formula; space group; case; method; remark; result
AsMnPd5; P4/mmm, #123; neutral Mn interstitial (Mn_i), 28-atom cell, from the pure elements; PET-OMat-S (machine-learned potential); -; formation energy E_f 0.41 eV
Mg5CdS6; C2/m; (010) surface, 11.1 Å film; r²SCAN+rVV10+SOC; -; VBM depth below vacuum 5.23 eV
CdHg4Te8Zn3; Cmm2, #35; neutral vacancy on the Zn sublattice (V_Zn) (site 1 of 2), 32-atom cell, from the pure elements; PBEsol; doubtful; formation energy E_f 1.71 eV
Os2SiGe; P21; -; GW (G₀W₀@PBEsol); -; "onset energy of strong light absorption (abs. coeff. 10/μm) 1.301 eV; optical reflectivity at a wavelength of 589 nm 48.63 %; refractive index at 589 nm 5.078; optical extinction coefficient at a wavelength of 589 nm 1.612; refractive index at 193 nm 3.268; optical extinction coefficient at a wavelength of 193 nm 2.286"
AlInBr6; C2; -; PET-OMat-S+D3(BJ) (machine-learned potential); -; mixing energy relative to InBr3 and AlBr3 in the C2/m structure 5.434 meV atom⁻¹
AsO8Sc2V; I-4m2, #119; -; HSE06+BSE; -; "binding energy of the lowest zero-momentum exciton 1.193 eV; lowest bright exciton energy 4.179 eV; optical reflectivity at a wavelength of 589 nm 13.67 %; refractive index at 589 nm 2.173"
ordered Cs0.5Na2.5Bi; P3m1, #156; (11-20) face, 8.2 Å film; r2SCAN; doubtful: it includes the strain energy of another functional's geometry; surface energy per unit area 0.33 J/m2
H2O5V2; C2/m, #12; (100) face, 6.0 Å film; PBEsol; -; net spin moment 0.22 μB/atom
Ag3Ba2GaIn4; P-4m2, #115; neutral vacancy on the Ag sublattice (V_Ag) (4-fold site), 30-atom cell; optB88-vdW; -; DOS near EF (about ±0.4 eV) 0.570 states/eV per atom
Cu2ZrF8; I422; (101) surface, 4.7 Å film; HISS; -; maximum atom-resolved spin moment 0.854 μB
O2Ta; I41/a, #88; -; r2SCAN; -; "unit-cell edge length a 9.697 Å; cell length c 5.949 Å"
IrNiSi; F-43m, #216; Zn-for-Si substitution (Zn_Si), 1 in 8; PBEsol; -; DOS near EF (about ±0.4 eV) 0.527 states/eV per atom
AuTi; P4/mmm, #123; Ta-for-Ti substitution (Ta_Ti), 1 in 16; BEEF-vdW; -; DOS near EF (about ±0.4 eV) 1.220 states/eV per atom
CHfN2Nb2; I4mm, #107; (110) face, 4.4 Å film; rev-vdW-DF2; -; workfunction 3.26 eV
Ge2LaRh4; P42/mnm, #136; (001) face, 9.7 Å film; PBEsol; -; workfunction 4.21 eV
In5NP4; R3m, #160; (11-20) face, 6.1 Å film; LDA; doubtful: it includes the strain energy of another functional's geometry; surface energy per unit area 0.77 J/m2